First-principles data

Crystal & Symmetry & System & expt. & Functional & Remark & Result \\
\hline
ordered GaTe$_{0.25}$Se$_{0.5}$S$_{0.25}$ & R3m & +4.5% biaxial strain in the (0001) plane & - & PBE+D3(BJ) & - & ΔE vs. the undeformed cell 28.38 meV/atom; direction-averaged in-plane stress σ$_{ip}$ (positive for tension) 3.878 GPa \\
TiTaRu$_2$ & P4/mmm & - & - & PET-OMat-S (machine-learned potential) & - & K$_0$ 225 GPa \\
Mg$_2$CdPb & F$\bar{4}$3m & - & - & r²SCAN & - & mass per unit volume 6.256 g/cc; nearest-neighbor distance averaged over all atoms 3.166 Å; unit-cell edge length a 7.312 Å; mean distance d$_{avg}$ of the 8 nearest atoms from the Mg site 3.166 Å \\
ordered GaAs$_{0.75}$Sb$_{0.25}$ & Pmm2 & - & GaAs0.75Sb0.25 (alloy, F-43m): band gap = 1.08 eV (film, 300 K, photoemission) & PBEsol & - & computed band gap 0.00 eV \\
MoO2 & - & sheet & - & PBEsol & - & computed band gap 1.00 eV \\
21R-carborundum & R3m & - & SiC (α, wurtzite, P63mc): electron mass = 0.6 m_e & PBEsol & - & electron band mass 0.51 m_e \\
PbSiGe$_2$ & Ima2 & C2 order & - & PBE & doubtful: it includes the strain energy of another functional's geometry & ΔE vs. P$\bar{4}$m2 order 9.396 meV/atom \\
LiBeBi & P4/nmm & - & - & HSE06@PBE & - & computed band gap 0.83 eV \\
ordered WS$_{1.5}$Te$_{0.5}$ & Pmc2$_1$ & -3.6% uniaxial strain along [100] & - & HSE06@PBE & - & computed lowest direct band-gap energy E$_{dir}$ 1.606 eV \\
orthorhombic zinc silicon nitride & - & - & - & PBE0@PBE & - & computed band gap 5.60 eV \\
WC-type VN & P-6m2 & - & - & PBE & - & mean magnitude of the group velocity on the Fermi surface 2.436 10⁵ m/s \\
InGa$_4$YN$_6$ & Cm & - & - & r²SCAN & - & electron band mass 0.17 m_e \\
MnCoAs$_2$O$_7$ & C2 & - & - & PBE+U & - & largest single-site spin moment (m$_{max}$) 4.640 μB \\
Hf$_2$TiWN$_4$ & P2/m & - & - & PBEsol & doubtful: it includes the strain energy of another functional's geometry & ΔH$_f$ -1.49 eV atom⁻¹ \\
MoCrSb$_4$ & P2 & on the lattice of MoCrBi4 & - & LDA & - & computed band gap 0.00 eV \\
Sc$_3$Zn$_2$CdGa$_3$O$_{12}$ & Cm & -3% uniaxial strain along [010], other dimensions held & - & HSE06 & - & computed band gap 3.98 eV \\